{"compound": "OZn", "system": "Mo_Zn defect, charge +3, spin 1/2, about Cs symmetry, nucleus: O with 3 Zn at 1.95 to 1.98 Å and 1 Mo at 2.16 Å, 2.16 Å from the atom with the most spin", "method": "r²SCAN on HSE06 geometries", "remark": "in a test radical the isotropic part was over 25% off the all-electron value", "isotropic ¹⁷O hyperfine coupling a [MHz]": -0.54, "axial ¹⁷O hyperfine coupling b (A∥ = a + 2b) [MHz]": -1.70}